We ran RPBE at r²SCAN's lattice on Nb_Zr-C_O in monoclinic zirconium oxide (P21/c, No. 14) (q = +3, 3-coordinate O site, point group C1) and found that its mean C–O distance (defect C to 2 O neighbours) is 1.496 Å.